DFT results

Task: estimate the ωB97M-V//r2SCAN+rVV10 result for the reaction Al* + CO(g) → Al(CO)* at a top Al atom (originally bonded to 6 F) on α-AlF3(01-12) at its sixfold site (1.92 nm² cell) (remark: not checked against measurements; a state may be metastable).
Answer: reaction energy ΔE for taking up the ligand -0.27 eV

Task: estimate the r2SCAN+rVV10 result for the reaction Hf(OCH3)* + F* + CH3OH(g) → Hf(OCH3)2* + HF(g) at a top Hf atom (originally bonded to 6 F) on (-111) HfF4 surface (1.78 nm² surface cell) (remark: not checked against measurements; a state may be metastable).
Answer: reaction energy ΔE for taking up the ligand 0.22 eV

Task: estimate the HSE06-D3(BJ)//r2SCAN+rVV10 result for the reaction Hf(CH3COO)3* + Cl* + CH3COOH(g) → Hf(CH3COO)4* + HCl(g) at a top Hf atom (originally bonded to 4 O and 3 Cl) on Cl-terminated m-HfO2(-111) (9.2 Cl nm⁻²) (1.31 nm² surface cell) (remark: not checked against measurements; includes the strain of a crowded layer; may include a rearrangement of the surface).
Answer: reaction energy ΔE for taking up the ligand -0.18 eV

Task: estimate the rev-vdW-DF2//r2SCAN+rVV10 result for the reaction Ga(Me2amd)* + F* + H(Me2amd)(g) → Ga(Me2amd)2* + HF(g) (Me2amd = N,N'-dimethylacetamidinate) at a top Ga atom (originally bonded to 3 N and 3 F) on GaN(0001) with three F for every four top Ga atoms (1.40 nm² surface cell) (remark: not checked against measurements; a state may be metastable; the polar slab has an unscreened field).
Answer: reaction energy ΔE for taking up the ligand 2.78 eV

Q: What does HSE06-D3(BJ)//r2SCAN+rVV10 give for the reaction Mn* + Cl* + CH3OH(g) → Mn(OCH3)* + HCl(g) at a top Mn atom (originally bonded to 5 Cl) on MnCl2(10-14) (1.58 nm² cell) (remark: not checked against measurements)?
A: The reaction energy ΔE for taking up the ligand is 0.58 eV.

Task: estimate the RPBE//r2SCAN+rVV10 result for the reaction Hf(tfac)3* + F* + Htfac(g) → Hf(tfac)4* + HF(g) (tfac = trifluoroacetylacetonate) at a top Hf atom (originally bonded to 6 F; already out on the surface, 6.3 Å from its lattice site) on F-covered monoclinic HfO2(-111), 18.3 F atoms/nm² (on a reconstructed surface, cell area 1.31 nm²) (remark: not checked against measurements; a state may be metastable; crowded by its periodic images; includes a rearrangement of the surface; the surface has many rebuilt forms, and lower ones may exist; the surface is metastable, as it has a lower form).
Answer: reaction energy ΔE for taking up the ligand 1.35 eV

Q: What does HSE06-D3(BJ)//r2SCAN+rVV10 give for the reaction CoBr* + Cl* + HBr(g) → CoBr2* + HCl(g) at the added Co atom (originally bonded to 4 Cl) on CoCl2(10-14) with a single extra CoCl2 formula unit (1.49 nm² surface cell) (remark: not checked against measurements)?
A: The reaction energy ΔE for taking up the ligand is -0.08 eV.

Task: estimate the rev-vdW-DF2//r2SCAN+rVV10 result for the reaction Ga(NMe2)2* + F* + HNMe2(g) → Ga(NMe2)3* + HF(g) at a top Ga atom (originally bonded to 6 F) on sixfold-coordinated site on GaF3(01-12) (2.01 nm² surface cell) (remark: not checked against measurements; a state may be metastable).
Answer: reaction energy ΔE for taking up the ligand -0.03 eV